DFT results

| compound | case | method | remark | mean ICOHP of the intact C–C back bonds before modification, for surface C bonded to 1 Cl of the added atoms [eV] | mean ICOHP of remaining carbon–carbon back bonds after the modification at surface C attached to 1 added Cl [eV] |
|---|---|---|---|---|---|
| H-terminated diamond(100)-(2×1), one H per dimer atom, after adsorption of 1.0 HCl per nm² | 1.01 nm² slab cell | r2SCAN+rVV10 | a rebuilt layer, which a real surface needn't reach; from a provisional projection | -10.07 | -10.03 |